At the HSE06//r2SCAN+rVV10 level, aminated monoclinic HfO2(001), with 3.8 bridging NH2 and 3.8 bridging OH per nm² (1.05 nm² cell) shows a VBM of the upper half of the slab vs. vacuum of -6.60 eV and a local LUMO energy in the slab's upper half (vacuum level as zero) of -1.32 eV.
At the r2SCAN+rVV10 level, AlN(10-10), with one OH on each top Al and one H on each top N, after adsorbing 8.6 HCl per nm² (0.93 nm² cell) (remark: a rebuilt layer, which a real surface needn't reach; the starting surface has a lower form) shows a VBM of the upper half of the slab vs. vacuum of -7.22 eV and a local LUMO energy in the slab's upper half (vacuum level as zero) of -3.33 eV.
At the HSE06//r2SCAN+rVV10 level, β-Si3N4(0001) terminated by 6.0 NH2 and 6.0 NH per nm², after substitution of 0.7 NH2 per nm² by Cl (1.50 nm² cell) shows a VBM of the upper half of the slab vs. vacuum of -5.26 eV and a local LUMO energy in the slab's upper half (vacuum level as zero) of -0.68 eV.